PBE+D3 run on tetragonal RbKBrI (P4/mmm, No. 123), (001) biaxial strain, ε = +1.2% finished: direction-averaged hole mass mh (harmonic mean) = 1.512 m_e
DFT (LDA) run on h-BN (P63/mmc), at 4.5 GPa (remark: doubtful) finished: direction-averaged hole mass mh (harmonic mean) = 0.822 m_e
DFT-PBE run on orthorhombic yttrium scandium indium nitride YSc3In2N6 (Pmm2, No. 25) (remark: doubtful) finished: direction-averaged hole mass mh (harmonic mean) = 0.504 m_e
DFT-PBEsol run on HfSnO4 (P21/m), -0.5% biaxial strain in the (010) plane finished: direction-averaged hole mass mh (harmonic mean) = 1.899 m_e, strain energy Es = 0.604 meV atom⁻¹, average in-plane normal stress (+ tensile, − compressive) = -1.387 GPa
DFT-r2SCAN run on trigonal titanium orthosilicate (P-3m1, No. 164) finished: direction-averaged hole mass mh (harmonic mean) = 1.164 m_e
DFT-r2SCAN run on orthorhombic barium tin titanium oxide Ba2SnTiO6 (Amm2, No. 38), [001] axis strained by +1.5%, remaining dimensions unchanged (remark: doubtful) finished: direction-averaged hole mass mh (harmonic mean) = 1.189 m_e
DFT-PBEsol run on rhombohedral ordered Mg0.6Zn0.4O (R-3m, No. 166) finished: direction-averaged hole mass mh (harmonic mean) = 1.098 m_e, isotropic shear modulus μ (Hill approximation) = 91.05 GPa, modulus of elasticity (Hill average) = 231.4 GPa, C11 = 312.5 GPa, C12 = 102.0 GPa
DFT-PBEsol run on rhombohedral Mg2TiGeO6 (R3, No. 146), at a pressure of 15 GPa finished: direction-averaged hole mass mh (harmonic mean) = 1.523 m_e
DFT-PBEsol run on monoclinic GeSi2O6 (C2, No. 5) (remark: doubtful) finished: direction-averaged hole mass mh (harmonic mean) = 3.416 m_e
DFT-PBE run on trigonal CdMgSSe (P3m1, No. 156) finished: direction-averaged hole mass mh (harmonic mean) = 0.380 m_e
DFT-PBE run on orthorhombic B4PSb3 (Amm2, No. 38) finished: direction-averaged hole mass mh (harmonic mean) = 0.224 m_e
DFT-PBE run on rhombohedral scandium gallium nitride Sc5Ga2N7 (R-3m, No. 166), (0001) biaxial strain, ε = +1% finished: direction-averaged hole mass mh (harmonic mean) = 0.631 m_e, strain energy Es = 3.036 meV atom⁻¹, average in-plane normal stress (+ tensile, − compressive) = 4.562 GPa